When a surface O atom (bonded to H and Si, and to Ta of the adsorbate; donating an H bond to O; 0.1 Å below the adsorbate-free surface's top heavy atom) beside intact adsorbed TaF5 on amorphous SiO2 with 4.1 OH per nm² (coverage 0.69 per nm²) is calculated with PBEsol ΔSCF on r²SCAN+rVV10 geometries (remark: its lab check passed, but had no case like this; one small patch, and a learned potential made the glass; the surface is metastable, as it has a lower form), the core-level O 1s binding energy (from the vacuum level of the adsorbate-free surface, calibrated to one measured line) is 539.12 eV and the core-level O 1s binding-energy shift (relative to the substrate's own line) is 0.96 eV.

When an O atom (in O2; bonded to O, and to 2 Hf of the surface; O-O 1.40 Å, O-surface Hf 2.19 to 2.30 Å) of reacted O3 (split into O2 (on Hf) and O (on Hf and O)) on HfO2(001) (monoclinic, clean surface) (θ = 0.95 nm⁻²) is calculated with r²SCAN ΔSCF on r²SCAN+rVV10 geometries (remark: its lab check passed, but had no case like this; the surface is metastable, as it has a lower form; other products may be lower; less sure, as electrons probably drifted into a level that the hole pulls down), the core-level O 1s binding energy (from the vacuum level of the adsorbate-free surface, calibrated to one measured line) is 538.32 eV, the core-level O 1s binding-energy shift (relative to the substrate's own line) is 2.27 eV and the final-state (screening) part of the O 1s shift (relative to the substrate's own line) is -0.16 eV.